Computed values

We ran r2SCAN on a (110) slab of Ti3Pd2 (P4/mmm, no. 123) and found that its work function Φ is 4.03 eV.
When Zr3PSe3 (P21/m, no. 11) is calculated with r2SCAN, the mean atomic volume is 22.3 Å^3/atom.
When a Bi_Te center in ordered ZnTe0.5Se0.5 (P-4m2, no. 115) is calculated with the study of a defect (r2SCAN+rVV10, against HSE06's band edges, with one trapped carrier's self-interaction removed), the defect formation energy at mid-gap under the most favorable growth conditions is 1.18 eV.
We ran r2SCAN on Mn2Fe3Ga3 (C2/m, no. 12) and found that its ΔEf is -0.03 eV/atom.